Crystal, Symmetry, Method, Enthalpy of formation [eV per atom]
monoclinic barium orthothiosilicate, No. 11, DFT (PBE), -1.7
monoclinic CrUO6, No. 15, r2SCAN+U, -2.5